First-principles data

We ran HSE06 on Ca$_{2}$CN$_{2}$I$_{2}$ in C2/m and found that its computed E$_{g}$^dir is 5.046 eV. When Hf$_{2}$RuSi$_{2}$ in Immm is calculated with SevenNet-0 (machine-learned potential), the isotropic shear modulus μ (Hill approximation) is 41.47 GPa, the Young's modulus E in the Hill approximation is 115.4 GPa, the ν$_{H}$ is 0.392, the isotropic aggregate V$_{P}$ is 4.747 km/s, the polycrystalline transverse sound velocity is 2.002 km/s and the Debye temperature derived from elastic moduli is 264.7 K.